## Li4H3I (Pm-3m)
PET-OMAD-S (machine-learned potential) results
bulk modulus: 31 GPa

## Ta₂NbN₃ (P6̄, no. 174)
r2SCAN results
remark: doubtful
density of states N(E) averaged over approximately EF ± 0.2 eV: 0.093 states/eV per atom

## tin monophosphide (I4mm, no. 107)
PBE results
atomic volume: 22.8 Å³/atom

## zinc-blende ZnS, (001) biaxial strain, ε = +2%
GW (G0W0 from PBE) results
calculated Eg^dir: 3.207 eV
experiment: unstrained ZnS (zincblende, F-43m): band gap = 3.54 eV (300 K, direct)